{"formula": "orthorhombic PbCu3O6", "sg": "Cmmm", "xc": "r2SCAN meta-GGA", "formation enthalpy [eV atom⁻¹]": -0.7}